Simulation summary

- Si(OEt)4 adsorbed on bare Cu(100), not dissociated, surface concentration 0.99E14 cm-2: rev-vdW-DF2 shortest bond from adsorbate O to surface Cu 2.32 Å